First-principles data

formula, space group, system, method, remark, E_form [eV]
Y₃ZnGa₂, "P3̄m1, #164", "neutral Y vacancy (V(Y)) (next to 5 Ga and 3 Zn), pure-element reservoirs, 36-atom supercell", r2SCAN, -, 2.14
NiAg₂Cu₄, "I4mm, #107", "neutral antisite Ni on the Cu sublattice (Ni(Cu)) (next to 12 Cu and 1 Ni), pure-element reservoirs, 35-atom supercell", r2SCAN, -, 0.13
HgZn₂S₂Te, "P3m1, #156", "neutral Hg vacancy (V(Hg)), pure-element reservoirs, 24-atom supercell", HSE06, doubtful: it includes the strain energy of another functional's geometry, 2.67
Mg₂TaPd₉, "P4/mmm, #123", "neutral interstitial N atom (Nᵢ), pure-element reservoirs, 24-atom supercell", HSE06, doubtful: it includes the strain energy of another functional's geometry, 1.39